## BaCaGa in P-1
DFT (r2SCAN) results
DOS within ~0.4 eV of E_F: 0.711 states/eV per atom